Al8In(1 0 0) slab (I4/mmm, No. 139), 13.2 Å slab; DFT-PBEsol; electronic density of states near the Fermi level (within about 0.2 eV): 0.403 states/eV per atom
MoWTaSe6 (Cm, No. 8), 2D slab, 1L; optB88-vdW (remark: doubtful: it includes the strain energy of another functional's geometry); ΔE_f: -0.5 eV per atom
Mo5WN6 (R32, No. 155), Zr_Mo center (site 1 of 3), substituted fraction x = 1/20; hybrid DFT (HSE06) (remark: doubtful: the cell isn't fully relaxed); energy of substitution: -3.4 eV
CN(0 1 0) slab (Pnnm, No. 58), 7.9 Å slab; BLYP+D3(BJ) (remark: doubtful: it includes the strain energy of another functional's geometry); surface energy σ: 2.3 J m-2
BiMnNa (P4/nmm, No. 129), Mn_i^{×} center, 24-atom host supercell, chemical potentials taken from the elemental phases; DFT (r2SCAN) (remark: doubtful: it includes the strain energy of another functional's geometry); ΔE_f: 2.6 eV
Au2ZnAl2 (Pmmn), (010) surface, 4.3 Å film; DFT (r2SCAN); WF: 4.5 eV
SnNiPd(10-10) slab (P-62m, No. 189), 6.1 Å slab; MACE-MPA-0 (machine-learned potential); surface energy σ: 1.2 J m-2
Zn2CdMg2Se5 (Imm2, No. 44), Sb_Se center (next to 3 Mg and 1 Zn), Sb doping level: 5%; hybrid DFT (HSE06); calculated energy separation between the highest filled and lowest empty states: 1.107 eV; total magnetization of the cell: 1 μB; maximum spin magnetic moment on a single atom: 0.448 μB
Nb2O5 (P-1, No. 2), Co_Nb center, substituted fraction x = 1/8; hybrid DFT (HSE06) (remark: doubtful); calculated max. energy gap near E_F: 1.374 eV; vs lab value: undoped Nb2O5 (phase not stated): band gap 3.4 eV (approximate)
Ti2Al2BaO8(10-11) slab (P-3, No. 147), 12.3 Å slab; hybrid DFT (HSE06); calculated minimum direct energy gap: 5.796 eV
RbCsS2 (Imm2, No. 44), Se_S center, Se doping level: 12.5%; DFT-PBEsol; calculated max. energy gap near E_F: 1.570 eV; calculated energy separation between the highest filled and lowest empty states: 1.570 eV
Pd5LaCaP2 (P4/mmm, No. 123), Hf_Ca center, substituted fraction x = 1/4; vdW-DF2 (remark: doubtful: it includes the strain energy of another functional's geometry); energy of substitution: 0.4 eV
Al2In3SbAs4 (Cm, No. 8); BLYP+D3 (remark: doubtful: it includes the strain energy of another functional's geometry); ΔE_f: -0.5 eV per atom
MoTiSiC3 (P3m1, No. 156); DFT (r2SCAN); electronic density of states near the Fermi level (within about 0.4 eV): 0.222 states/eV per atom
In8ZnAg3, (111)-oriented film, approx. thickness 11 Å, Ga instead of the outermost In; hybrid DFT (HSE06); electronic density of states near the Fermi level (within about 0.2 eV): 0.355 states/eV per atom
AlRuCa2O6 (Fm-3m, No. 225); r2SCAN+D3(BJ) (remark: not the ground state); average volume per atom: 11 Å^3/atom
AgAuSc (I4mm, No. 107); TM; electronic density of states near the Fermi level (within about 0.2 eV): 0.373 states/eV per atom; ⟨v_F⟩: 5.415 10⁵ m/s
Sc4SbBi3 (P2/c, No. 13); DFT (r2SCAN); unit-cell edge length a: 7.327 Å; b-axis length: 8.445 Å; c-axis length: 7.325 Å; ρ: 7.217 g/cm^3; mean distance to the closest neighbouring atom: 2.969 Å; lattice angle β of the conventional cell: 109.5 degrees
SnSb2Te4 (R-3m, No. 166), Ti_Sb center, substituted fraction x = 1/8; r2SCAN+rVV10; total magnetization of the cell: 1 μB; maximum spin magnetic moment on a single atom: 1.020 μB
Cu2PdSc2 (I4/mmm, No. 139); PET-OMat-S (machine-learned potential); frequency of the lowest Γ-point optical mode (negative values denote imaginary frequencies): 106.2 cm^-1
KBO2 (R-3c), neutral B vacancy, 48-atom cell; DFT (LDA); total magnetization of the cell: 1 μB; maximum spin magnetic moment on a single atom: 0.457 μB
MgAcReO6 (P312), (11-20) surface, 5.2 Å film; DFT (r2SCAN); ionisation energy: 6.4 eV
Al3Ga2Zr, (001)-oriented film, slab thickness of about 12 Å, indexed in the ordered cell, Al atoms nearest the surface replaced with Zn; HISS; calculated electronic band gap: 0.0 eV
Ta2TiZr5N2 (I4/mmm, No. 139); DFT (r2SCAN); ΔE_f: -0.7 eV per atom